Simulation summary

compound & symmetry & functional & heat of formation [eV per atom] & expt. \\
\hline
W2LaBaON5 & #8 & DFT-r2SCAN & -1.4 & - \\
Co3O4 & Fd-3m & DFT-HSE06 & -1.5 & formation enthalpy -891 kJ/mol, or -1.319 eV/atom \\
ZnBeGaPN4 & Pc & DFT-HSE06 & -0.7 & - \\
RhZr & #63 & DFT-r2SCAN & -0.9 & - \\
VSc2O5 & #11 & r²SCAN+U & -3.4 & - \\
AuYS2 & #166 & r²SCAN+rVV10 & -1.5 & - \\
Ca3B2N4 & #64 & DFT-r2SCAN & -1.4 & Ca3B2N4 (phase not stated): formation enthalpy -1062.1 kJ/mol (298 K, oxide melt solution calorimetry) \\
Cs2NaInBi2 & Ibam & r²SCAN+rVV10 & -0.6 & - \\
Pt3NiWV & #25 & DFT-r2SCAN & -0.4 & - \\
Ta4HgTe2 & I4/mmm & DFT-r2SCAN & -0.2 & - \\
scandium monoselenide & #194 & DFT-r2SCAN & -1.8 & - \\
NiV3O & #63 & DFT-r2SCAN & -0.9 & - \\
Hf3N4H2 & #166 & DFT-r2SCAN & -1.4 & - \\
Ti2HfKN4 & #160 & DFT-r2SCAN & -1.6 & - \\
MgPbBaTeO6 & #216 & DFT-r2SCAN & -2.1 & - \\
Cu2YBa2Si2 & #166 & rev-vdW-DF2 & -0.5 & - \\